First-principles data

* CsRbPb2Br6 in P4/mmm: PBEsol harmonic mean of the directional hole effective masses 0.135 m_e
* Mg2PbZn2Te5 in I-4m2: r²SCAN harmonic mean of the directional hole effective masses 0.860 m_e
* Sn<sub>2</sub>GeS<sub>6</sub> in R-3, #148: optPBE-vdW harmonic mean of the directional hole effective masses 1.589 m_e
* CsNaMnH6 in F-43m: LDA (remark: doubtful) harmonic mean of the directional hole effective masses 1.498 m_e
* Ag<sub>2</sub>ZnGa<sub>2</sub>S<sub>5</sub> in Cm, #8, -1.5% (001) biaxial strain, out-of-plane dimension fixed: WC harmonic mean of the directional hole effective masses 0.754 m_e
* C<sub>4</sub>H<sub>6</sub> in C2/m, #12, biaxially strained by -1.5% in the (001) plane: SCC-DFTB+LJ (tight binding) harmonic mean of the directional hole effective masses 2.005 m_e
* MoO<sub>3</sub>-II, shear strain of +4.5% between the [100] and [010] directions: rev-vdW-DF2 (remark: doubtful) harmonic mean of the directional hole effective masses 1.774 m_e
* In<sub>2</sub>ZrBr<sub>2</sub>I<sub>4</sub> in C2/m, #12: r²SCAN (remark: doubtful) harmonic mean of the directional hole effective masses 0.762 m_e
* Hg<sub>2</sub>Mg<sub>3</sub>S<sub>4</sub>Se in R3m, #160, shear strain of +4.5% between the [11-20] and [0001] directions: PBEsol harmonic mean of the directional hole effective masses 0.249 m_e, strain energy E<sub>s</sub> 2.230 meV per atom, shear stress σ<sub>s</sub> 0.651 GPa
* MnS6F2 in C2/m: r2SCAN+rVV10 (remark: doubtful) harmonic mean of the directional hole effective masses 1.818 m_e
* NaScPb<sub>2</sub>O<sub>6</sub> in R3, #146: TASK (remark: doubtful) harmonic mean of the directional hole effective masses 3.714 m_e
* SnGe<sub>4</sub>S<sub>3</sub>Te<sub>2</sub> in R3m, #160, biaxially strained by +1.6% in the (0001) plane: LDA (remark: doubtful: the gap is so narrow that the bands may be inverted) harmonic mean of the directional hole effective masses 0.116 m_e
* TaO<sub>2</sub> in I4<sub>1</sub>/a, #88: optPBE-vdW harmonic mean of the directional hole effective masses 2.233 m_e
* KF<sub>2</sub>H in R-3m, #166: r²SCAN (remark: doubtful) harmonic mean of the directional hole effective masses 5.325 m_e
* Na<sub>2</sub>CN<sub>2</sub> in C2/m, #12: MGGAC harmonic mean of the directional hole effective masses 2.428 m_e
* CI<sub>2</sub>OS in P2<sub>1</sub>/c, #14: rVV10 harmonic mean of the directional hole effective masses 1.360 m_e, Hill-averaged shear modulus G<sub>H</sub> 4.83 GPa, VRH Young's modulus 12.40 GPa, Poisson's ratio from the Hill-averaged bulk and shear moduli 0.284